Computed values

| formula | case | method | remark | result |
|---|---|---|---|---|
| vacuum-separated Hf0.5Zr0.5O2 (111) slab containing 5 cation planes and constructed from the non-centrosymmetric orthorhombic structure (space group Pca2_1) | polar axis c, Hf and Zr in alternate planes, with 4 HF taken up on each face per 45 Å² cell | r2SCAN+rVV10 | not checked against measurements; includes the effect of the field from its faces' net charge | excess energy per surface area (mean of both faces, relative to the crystal and free HF at 0 K) -0.795 J/m²; energy relative to the bulk monoclinic (P21/c) phase and free HF at 0 K -186.5 meV per cation; energy change from the bare film (per HF taken up, negative if favorable) -1.740 eV |
| a free-standing (100) film of 8 cation layers cut from tetragonal (P42/nmc) HfO2 | indexed on a 3.6 × 3.6 × 5.2 Å cell, bare | HSE06 on r2SCAN+rVV10 geometries | not checked against measurements; the film left that phase as it relaxed, and what it became depends on the search | excess energy per surface area (mean of both faces, relative to the crystal) 1.169 J/m²; energy relative to the bulk monoclinic (P21/c) phase 490.1 meV per cation; magnitude of the difference between its faces' vacuum levels 0.00 eV |
| vacuum-separated ZrO2 (011) slab containing 8 cation planes and constructed from the non-centrosymmetric orthorhombic structure (space group Pca2_1) | polar axis c, with 1 × (O²⁻ added on the positive face and O²⁻ taken off on the negative face) per 38 Å² cell | r2SCAN on r2SCAN+rVV10 geometries | not checked against measurements; includes the effect of the field from its faces' net charge; it may have no barrier to the lower form; only metastable | excess energy per surface area (mean of both faces, relative to the crystal) 1.699 J/m²; energy relative to the bulk monoclinic (P21/c) phase 551.6 meV per cation |
| unsupported (0001) nanosheet of 4 cation layers taken from the wurtzite polymorph of GaN (P6_3mc) | bare, faces named by its polarization as cut | r2SCAN on r2SCAN+rVV10 geometries | not checked against measurements; the film left that phase as it relaxed, and what it became depends on the search | excess energy per surface area (mean of both faces, relative to the crystal) 2.471 J/m²; energy relative to the bulk wurtzite (P63mc) phase 677.3 meV per cation; vacuum level at the polarization's positive face minus that at its negative face 0.01 eV |